{"formula": "Co2FeGa", "sg": "P4/mmm", "measured": "Co2FeGa (Fm-3m): saturation moment per atom = 1.29 μB (at 4.2 or 5 K)", "xc": "r²SCAN", "net spin moment [μB/atom]": 0.00}